[r²SCAN] Bi2Ca3O(150) surface (Cmcm): surface energy per unit area = 0.5 J m-2
[r²SCAN] Gd3WO9B(11-21) surface (P6_3): surface energy per unit area = 1.1 J m-2
[r²SCAN] Ta8Mg15CaN24(010) surface (P1): surface energy per unit area = 1.2 J m-2
[r²SCAN] MAB phase Mn2AlB2 (Cmmm), (101) surface: surface energy per unit area = 2.1 J m-2
[r²SCAN] Zr4Pt2C (Fd-3m), (311) surface: surface energy per unit area = 2.2 J m-2
[r²SCAN] Nb48Si15As (P1), (100) surface: surface energy per unit area = 2.5 J m-2
[r²SCAN] Al5Ge(131) surface (Cmmm): surface energy per unit area = 0.8 J m-2
[r²SCAN] Mg4Cu8Ge4PTe15(101) surface (Cm): surface energy per unit area = 0.4 J m-2